DFT results

| Crystal | Space group | System | Functional | Remark | Result |
|---|---|---|---|---|---|
| Sm2SnS5 | Pbam | - | DFT (r2SCAN) | 4f levels left out | energy above hull 0.0 meV/atom; density 5.57 g/cm³; formation energy with spin-orbit coupling -1.687 eV/atom |
| ZnAlBS4 | I-4 | holes | HSE06 + spin-orbit coupling | - | highest power factor over relaxation time (300 K) 27 ×10¹⁰ W/(m K² s); highest power factor over relaxation time (600 K) 51 ×10¹⁰ W/(m K² s); highest power factor over relaxation time (900 K) 58 ×10¹⁰ W/(m K² s) |
| Na2CaVO(PO4)2 | Pnma | - | r2SCAN+U | - | rms displacement at 298 K (V, a) 0.063 Å; rms displacement at 298 K (V, b) 0.069 Å; rms displacement at 298 K (V, c) 0.070 Å; rms displacement at 298 K (P, a) 0.064 Å; rms displacement at 298 K (P, b) 0.066 Å; rms displacement at 298 K (P, c) 0.064 Å |
| CaNb2O3(PO4)2 | C2/c | - | DFT (r2SCAN) | - | isochoric specific heat at 298 K 0.586 J/(g K) |
| HgAs2O6 | P-31m | - | DFT (r2SCAN) | - | rms displacement along one axis at 0 K (Hg) 0.034 Å; rms displacement along one axis at 0 K (As) 0.033 Å; rms displacement along one axis at 0 K (O) 0.053 Å |
| Ba2SrIn2As4 | C2/m | holes | r2SCAN + spin-orbit coupling | The undoped crystal's own electrons and holes change the coefficient by 10 μV/K or more up to 10¹⁸ per cm³ at 600 K and up to 10¹⁹ at 900 K, and the second set's often at heavier doping and lower temperature too. Those values, of which some even have their sign reversed, hang on the gap, and on giving electrons and holes the same relaxation time. r2SCAN usually makes a gap too narrow. HSE06 gives these bands a gap of 0.73 eV | Seebeck coefficient at 900 K (doping 1e+18 per cm³) -110 μV/K; Seebeck coefficient at 900 K (doping 1e+19 per cm³) 141 μV/K; Seebeck coefficient at 900 K (doping 1e+20 per cm³) 258 μV/K; Seebeck coefficient at 900 K (doping 1e+21 per cm³) 100 μV/K |
| K2BeF4 | Pnma | - | hybrid DFT (HSE06) | - | electronic permittivity 1.89; refractive index 1.37; birefringence 0.006; reflectance below the gap 0.025; electronic polarisability 5.47 Å³ per formula unit |
| SrLaTa2O3N3 | P1 | - | DFT (r2SCAN) | signs depend on the cell's orientation | piezoelectric strain coefficient (d31) -8.5 pC/N; piezoelectric strain coefficient (d32) -8.8 pC/N; piezoelectric strain coefficient (d33) 43.9 pC/N; piezoelectric strain coefficient (d34) 0.9 pC/N; piezoelectric strain coefficient (d35) -3.1 pC/N; piezoelectric strain coefficient (d36) -2.7 pC/N |
| LaPO4 | P6222 | holes | r2SCAN + spin-orbit coupling | The holes are so heavy that they may hop rather than move in bands, which the calculation assumes | highest power factor over relaxation time (300 K) 8.2 ×10¹⁰ W/(m K² s); highest power factor over relaxation time (600 K) 9.9 ×10¹⁰ W/(m K² s); highest power factor over relaxation time (900 K) 11 ×10¹⁰ W/(m K² s) |
| LaBi5O9 | Cm | electrons | r2SCAN + spin-orbit coupling | - | Seebeck coefficient at 600 K (doping 1e+18 per cm³) -639 μV/K; Seebeck coefficient at 600 K (doping 1e+19 per cm³) -441 μV/K; Seebeck coefficient at 600 K (doping 1e+20 per cm³) -245 μV/K; Seebeck coefficient at 600 K (doping 1e+21 per cm³) -78 μV/K |
| YAgSe2 | P-421m | - | DFT (r2SCAN) | - | largest longitudinal e 0.15 C/m²; largest longitudinal d 1.7 pC/N; largest shear d 10.6 pC/N; size of hydrostatic d 0.0 pC/N; largest longitudinal g 11.3 mV m/N; largest thickness coupling k2 0.2 % |
| Sr3GeTe4 | Pmn21 | - | r2SCAN+rVV10 | - | rms displacement along one axis at 298 K (Sr) 0.116 Å; rms displacement along one axis at 298 K (Ge) 0.172 Å; rms displacement along one axis at 298 K (Te) 0.120 Å |
| V5Te4 | C2/m | - | DFT (r2SCAN) | without LO-TO splitting | highest zone-center phonon frequency 277 cm-1 |
| CuGaTeSe | I212121 | negative charge carriers (e⁻) | r2SCAN + spin-orbit coupling | The undoped crystal's own electrons and holes change the coefficient by 10 μV/K or more up to 10¹⁸ per cm³ at 900 K, and the second set's often at heavier doping and lower temperature too. Those values hang on the gap, and on giving electrons and holes the same relaxation time. r2SCAN usually makes a gap too narrow. HSE06 gives these bands a gap of 1.09 eV | Seebeck coefficient at 900 K (doping 1e+18 per cm³) -253 μV/K; Seebeck coefficient at 900 K (doping 1e+19 per cm³) -217 μV/K; Seebeck coefficient at 900 K (doping 1e+20 per cm³) -140 μV/K |
| Ga2AlSb3 | I-4m2 | - | r2SCAN and r2SCAN+rVV10 | - | highest polar longitudinal frequency 341 cm-1 |
| Bi6Ti3TeO18 | P1 | holes | HSE06 + spin-orbit coupling | - | Seebeck coefficient at 300 K (doping 1e+18 per cm³) 713 μV/K; Seebeck coefficient at 300 K (doping 1e+19 per cm³) 515 μV/K; Seebeck coefficient at 300 K (doping 1e+20 per cm³) 318 μV/K; Seebeck coefficient at 300 K (doping 1e+21 per cm³) 136 μV/K |